Simulation summary

Task: estimate the HSE06 result for the Nb_Mg defect in B1 MgO (charge 0, spin 3/2, about Oh symmetry, nucleus: Nb with 6 O at 2.21 Å, part of the defect and with the most spin) (remark: not checked against measurements).
Answer: ⁹³Nb NQCC 0.00 MHz

Q: What does PBEsol on HSE06 geometries give for the Nb_Si defect in β-Si3N4 (charge -1, spin 1, about Cs symmetry, nucleus: Nb with 5 N at 1.96 to 2.60 Å, part of the defect and with the most spin) (remark: not checked against measurements)?
A: The ⁹³Nb NQCC is 41.5 MHz.

Task: estimate the HSE06 result for the Nb_Hf–N_O center in monoclinic HfO2 (charge +1, spin 1/2, on the O site with 3 Hf at a mean 2.08 Å, about C1 symmetry, nucleus: Nb with 6 O at 1.92 to 2.20 Å and 1 N at 2.01 Å, part of the defect, 2.01 Å from the atom with the most spin) (remark: not checked against measurements; this charge is never the stable one; the sign means little, as η is near 1).
Answer: ⁹³Nb NQCC 52.7 MHz and η 0.90

Task: estimate the DD-PBE0 on HSE06 geometries result for the Nb_Zr–Ga_Zr center in m-ZrO2 (charge -1, spin 1/2, about C1 symmetry, nucleus: Nb with 7 O at 1.99 to 2.28 Å, part of the defect and with the most spin) (remark: not checked against measurements).
Answer: ⁹³Nb NQCC 125 MHz